First-principles data

## wurtzite GaN (P63mc), -0.75% biaxial strain in the (0001) plane
DFT-PBE results
lowest optical phonon at the zone centre (negative if imaginary): 135.5 cm⁻¹
mean electronic relative permittivity: 5.957
long-wavelength refractive index (mean over directions): 2.441
measured: unstrained GaN (P63mc): electronic permittivity 5.3; unstrained GaN (wurtzite, P63mc): refractive index 2.35 (at 1000 nm)

## P2TeSe (R-3m)
optB88-vdW results
lowest optical phonon at the zone centre (negative if imaginary): 109.6 cm⁻¹

## Al3InGaN5 (R3m)
SevenNet-l3i5 (machine-learned potential) results
lowest optical phonon at the zone centre (negative if imaginary): 79.24 cm⁻¹

## FePd3 (Pm-3m), on the lattice of FeCo3
PET-OMat-S (machine-learned potential) results
lowest optical phonon at the zone centre (negative if imaginary): 233.8 cm⁻¹

## Ga2TeSe (P-6m2), at 2 GPa
PET-MAD-S 1.6+D3(BJ) (machine-learned potential) results
lowest optical phonon at the zone centre (negative if imaginary): 26.58 cm⁻¹

## Al4HfZrC5 (R3m)
SevenNet-l3i5 (machine-learned potential) results
lowest optical phonon at the zone centre (negative if imaginary): 94.09 cm⁻¹

## Rb3Cl2I (P-6m2)
DFT (LDA) results
lowest optical phonon at the zone centre (negative if imaginary): 46.07 cm⁻¹
mean electronic relative permittivity: 2.759

## NbWVSi6 (I4mm)
PET-OMat-S (machine-learned potential) results
lowest optical phonon at the zone centre (negative if imaginary): 118.9 cm⁻¹

## anatase (TiO2), +2% biaxial strain in the (001) plane
r2SCAN+D3(BJ) results
lowest optical phonon at the zone centre (negative if imaginary): 100.3 cm⁻¹
mean electronic relative permittivity: 6.061
long-wavelength refractive index (mean over directions): 2.462
birefringence (extraordinary less ordinary index): -0.067
measured: unstrained TiO2 (anatase, I41/amd): electronic permittivity 6.25 (at 600 nm), refractive index 2.55 (in air), size of the birefringence 0.073 (at 589 nm, uniaxial negative)

## Fe2Pt2SnSb (R3m)
PET-OMat-S (machine-learned potential) results
lowest optical phonon at the zone centre (negative if imaginary): 49.63 cm⁻¹

## In4Al4NP7 (Cm)
GFN1-xTB (tight binding) results
lowest optical phonon at the zone centre (negative if imaginary): 38.90 cm⁻¹

## YLiOTe (P3m1)
MACE-MPA-0 (machine-learned potential) results
lowest optical phonon at the zone centre (negative if imaginary): 74.10 cm⁻¹

## Fe3CoNi8 (Pmmm)
EAM (force field) results
lowest optical phonon at the zone centre (negative if imaginary): 107.8 cm⁻¹

## Ge2CO6 (C222)
SevenNet-l3i5 (machine-learned potential) results
lowest optical phonon at the zone centre (negative if imaginary): -146.3 cm⁻¹

## Ca2Mg4AsBi3 (Cm)
MACE-MPA-0 (machine-learned potential) results
lowest optical phonon at the zone centre (negative if imaginary): 41.22 cm⁻¹

## Ir4Ni4Ge3Si5 (Pm)
MACE-MPA-0 (machine-learned potential) results
lowest optical phonon at the zone centre (negative if imaginary): 70.57 cm⁻¹